Calculated properties

Task: estimate the r²SCAN+rVV10 result for CsLiCrO4 (lithium cesium chromate) (space group F-43m) (biaxially strained by +3% in the (111) plane).
Answer: E_strain 7.614 meV per atom and half-trace of the in-plane stress tensor (compression negative) 2.099 GPa